First-principles data

Crystal & Symmetry & Functional & Atomic volume [Å³/atom] \\
\hline
AgAuIn$_4$ & P4/mmm & GGA-PBEsol & 23.4 \\
B$_3$PSb$_2$ & P3m1 & OFR2 & 16.0 \\